Calculated properties

At the DFT (r2SCAN) level, Al4 Ir5 Zr1 in P4/mmm shows a resistivity times mean free path along worst axis of 20.6 ×10⁻¹⁶ Ω m².

At the DFT (r2SCAN) level, ditantalum carbide in Pnnm shows a resistivity times mean free path along worst axis of 26.5 ×10⁻¹⁶ Ω m².